hybrid DFT (HSE06) predicts that Pd2NiAl3 (P4/mmm) has an atomic volume of 13.4 Å^3/atom.